First-principles data

When La2Ag3Al4Sn in P-4m2 is calculated with r2SCAN, the average La Bader charge is 1.47 e, the average Ag Bader charge is -1.80 e, the average Al Bader charge is 0.91 e and the average Sn Bader charge is -1.19 e.

When Sr2CaS3 in Immm, No. 71 is calculated with r²SCAN+rVV10, the average Sr Bader charge is 1.51 e, the average Ca Bader charge is 1.53 e and the average S Bader charge is -1.52 e.